* CoTe in P63/mmc: PET-OMat-S (machine-learned potential) lowest optical phonon at the zone centre (negative if imaginary) 94.28 cm⁻¹
* Ni6GaAl in P4/mmm, +1.5% biaxial strain in the (001) plane: PET-OMat-S (machine-learned potential) energy relative to the unstrained cell 2.867 meV/atom, mean in-plane stress, positive in tension 2.600 GPa
* Mg2ZnO3 in Pmmm, at 4.5 GPa: rigid-ion Morse (force field) volume 9.1 Å³ per atom
* BaCaOSe in P4/mmm: PBE lattice constant a 4.000 Å, lattice constant c 6.389 Å, density 4.423 g/cm³, mean distance to the nearest neighbour 2.829 Å, shortest distance from Ca to its first shell of neighbours 2.829 Å, longest distance from Ca to its first shell of neighbours 3.195 Å
* Pb3Ti2SiO9 in P4/mmm, 10 GPa: PET-OMat-S (machine-learned potential) volume 11.3 Å³ per atom
* TiNbVN3 in P-6m2, P-6m2-type order, 0% pairs of dissimilar atoms: PBEsol density of states within about 0.4 eV of the Fermi level 0.453 states/eV per atom
* Fe5Ni3 in C222: PBEsol formation energy 0.03 eV per atom
* Ba3HfTi2O9 in Amm2: rSCAN (remark: doubtful) hole mass (harmonic mean over directions) 1.380 m_e
* W3GeSi5 in Cm, +3.6% equibiaxial strain in (001): PBEsol lattice constant a 8.817 Å, lattice constant b 3.336 Å, lattice constant c 9.573 Å, density 9.809 g/cm³, mean distance to the nearest neighbour 2.628 Å, shortest distance from Si to its first shell of neighbours 2.609 Å
* ScBiTi2O6 in R3: PET-OMat-S (machine-learned potential) bulk modulus 151 GPa
* Cr2OSe in R-3m, using the Mn2OSe cell parameters: PBE+U density of states within about 0.2 eV of the Fermi level 0.360 states/eV per atom, mean Fermi velocity 3.070 10⁵ m/s, spin polarisation near the Fermi level 99.92 %, largest spin moment on one atom 3.856 μB
* ordered Hf0.75Zr0.25O2 in P1: GW (G₀W₀@PBE) calculated band gap 5.73 eV